compound; space group; method; energy of formation [eV per atom]
trigonal Ga2CoSe3; P-3m1; r2SCAN+rVV10; -0.52
orthorhombic Pd3Se; Cmcm; r2SCAN meta-GGA; -0.19
monoclinic CrMnTe2; P2/c; r2SCAN+rVV10; -0.41
orthorhombic Ta2MgN4; Pnma; r2SCAN meta-GGA; -1.16